Compound, Symmetry, Case, Functional, Remark, Result, experiment
orthorhombic Fe2CoNiB2, Fmm2, -, MACE-MPA-0 (machine-learned potential), without LO-TO splitting, highest zone-center phonon 506 cm-1, -
monoclinic ordered Hf0.5Zr0.5S2, C2/m, "sheet, 1 layer", rev-vdW-DF2, -, electron affinity 5.42 eV, -
NbMo5, -, "(100) film, about 8 Å thick ({111} on the underlying cubic axes), with Re for the outermost Mo", r2SCAN+SOC, "doubtful: the average over energy may be far from the value at the Fermi level itself, and can even change the other way", density of states within about 0.2 eV of the Fermi level 0.790 states/eV per atom, -
C15 HfW2, -, "zirconium at the hafnium position, 1 in 8", PET-OMat-S (machine-learned potential), -, substitution energy 0.04 eV, -
orthorhombic ordered Zr0.5Ti0.5O2(100) surface, Pmma, 7.8 Å film, RPBE, doubtful: it includes the strain energy of another functional's geometry, surface energy 0.47 J/m2, -
hexagonal In2GaAlO6, P-6m2, "cadmium at the indium position, 1 in 6", DFT (PBEsol), -, lattice constant a 3.301 Å; lattice constant c 12.00 Å; mean distance from the doped site to its 6 nearest neighbours 2.265 Å; change in volume per atom 0.620 %, -
In3P2Sb, Imm2, "(010) surface, 12.9 Å film", DFT (PBEsol), -, surface energy 0.68 J/m2, -
monoclinic Ti5C2N3, C2/m, -, DFT (PBE), -, density of states within about 0.4 eV of the Fermi level 0.334 states/eV per atom, -
rhombohedral GeIn2Te4, R-3m, -, DFT-LDA, -, bulk modulus 37 GPa, -
orthorhombic In2GaTe3(100) surface, Immm, 6.5 Å film, DFT (PBE), -, work function 4.57 eV, -
tetragonal potassium bismuth sulfide(110) surface, P4/mmm, 8.9 Å film, DFT (PBEsol), doubtful: the reference from which the result counts may be unsound, surface energy 0.17 J/m2, -
titanium dioxide-II(010) surface, -, 5.6 Å film, HSE06 hybrid DFT, -, ionization potential 8.37 eV, "TiO2 (anatase, I41/amd): ionisation energy = 7.3 eV (valence band maximum relative to vacuum)"